{"formula": "monoclinic BaF4O2W", "sg": "P2/c", "xc": "DFT-r2SCAN", "theoretical min. direct gap (incl. SOC) [eV]": 4.58}
{"formula": "orthorhombic Au2Na2SSe", "sg": "Amm2", "xc": "DFT-r2SCAN", "theoretical min. direct gap (incl. SOC) [eV]": 2.42}
{"formula": "orthorhombic Bi2S4Sr", "sg": "Pnma", "xc": "r2SCAN+rVV10", "theoretical min. direct gap (incl. SOC) [eV]": 1.07}
{"formula": "triclinic Cl6HgRb2Zn2", "sg": "P-1", "xc": "r2SCAN+rVV10", "theoretical min. direct gap (incl. SOC) [eV]": 4.34}